According to HSE06, Pa<sub>2</sub>ThO<sub>7</sub> in R-3m has a calculated band gap of 4.6 eV.

According to r2SCAN, BiGaNi<sub>5</sub> in P4/mmm has a reflectance (450 nm) of 52 %, a reflectance (550 nm) of 64 %, a reflectance (633 nm) of 66 % and a reflectance (650 nm) of 67 %.